When cubic InLuLiCa [No. 216] is calculated with r2SCAN meta-GGA, the DOS near E_F (about ±0.2 eV) is 0.563 states/eV per atom and the mean Fermi speed is 4.252 10⁵ m/s.

We ran r2SCAN+D3(BJ) on trigonal Cu₂La₆SiGeSe₁₄ [No. 143] and found that its conduction-band effective mass is 0.98 mₑ.

We ran DFT (PBEsol) on cubic CdScLaMg [No. 216] (under uniaxial strain of -1% in the [100] direction) and found that its minimum optical phonon frequency ω_min at the Γ point (imaginary modes negative) is 99.16 1/cm.

When tetragonal Zn₂Rh₂LaB [No. 123] is calculated with AM05, the E_f is -0.5 eV/atom.

We ran r2SCAN meta-GGA on monoclinic Mg₂Ge₂P₃Sb [No. 5] and found that its hole eff. mass (directional harmonic avg.) is 0.259 mₑ.

When rhombohedral Ni₃O₈ [No. 148] is calculated with SevenNet-l3i5 (machine-learned potential) (remark: not the ground state), the isotropic shear modulus μ (Hill approximation) is 43.38 GPa, the Young's modulus (Voigt–Reuss–Hill average) is 113.2 GPa, the elastic stiffness constant C11 is 158.7 GPa, the elastic stiffness constant C12 is 75.26 GPa, the elastic stiffness constant C13 is 60.93 GPa and the elastic stiffness constant C33 is 160.9 GPa.

When trigonal Al₄In₂P₃As₃ [No. 156] is calculated with r2SCAN+D4, the conduction-band effective mass is 0.33 mₑ.

We ran HSE06 hybrid DFT on TiIr [Pmma] and found that its calculated bandgap is 0.0 eV. Measurements on TiIr (phase not stated) find a band gap of 0 eV (a metal, no gap).

We ran DFT-LDA on monoclinic AlIn₃As₂SbP [No. 8] and found that its E_f is -0.2 eV/atom.

We ran SCAN on cubic RhRuTi₂ [No. 225] and found that its DOS near E_F (about ±0.2 eV) is 0.878 states/eV per atom and its mean Fermi speed is 3.318 10⁵ m/s.

When TiRhCu2 [I4/mmm] is calculated with DFT (PBEsol), the elastic stiffness constant C13 is 145.2 GPa, the elastic stiffness constant C33 is 262.2 GPa, the elastic stiffness constant C44 is 112.8 GPa, the directionally averaged bare plasma frequency is 4.294 eV, the ħω_p,ab is 4.674 eV and the intraband plasma frequency ω_p (E ∥ c) is 3.411 eV.

We ran HSEsol on monoclinic CuCrTe₄ [No. 10] and found that its total magnetic moment per atom is 0.5 μ_B/atom.